{"formula": "alpha-aluminium oxide", "sg": "R-3c", "case": "complex of a substitutional Cl impurity at the O site and a substitutional Si impurity at the Al site, charge -1, spin 1/2, about C1 symmetry, nucleus: Cl with 3 Al at 2.13 to 2.22 Å, part of the defect, 2.71 Å from the atom with the most spin", "xc": "r2SCAN on HSE06 geometries", "remark": "the sign means little, as η is near 1", "eQV_zz/h for ³⁵Cl [MHz]": 15.6}